Simulation summary

TaNi4Ga [F-43m] by HSE06 (remark: doubtful: it includes the strain energy of another functional's geometry) → ΔH_f -0.16 eV atom⁻¹
AlB2-type scandium diboride [P6/mmm] by TM → ΔH_f -0.88 eV atom⁻¹; vs experimental value: formation enthalpy = -307 kJ/mol, or -1.061 eV/atom (AlB2 type, solution calorimetry)
Hg3MgSeTe3 [Pmm2] by r2SCAN → ΔH_f -0.41 eV atom⁻¹
Pb3Sn2S4Se [R3m] by LAK (remark: doubtful: it includes the strain energy of another functional's geometry) → ΔH_f -0.59 eV atom⁻¹
HgPb₃Se₃Te [R3m] by PBEsol → ΔH_f -0.37 eV atom⁻¹
SnCoFeV [F4̄3m] by PBEsol → ΔH_f -0.10 eV atom⁻¹
SnCs₂I₃Br [I4mm] by GAM (remark: doubtful: it includes the strain energy of another functional's geometry) → ΔH_f -1.24 eV atom⁻¹
Ba₂Sb [I4/mmm] by PBEsol → ΔH_f -0.90 eV atom⁻¹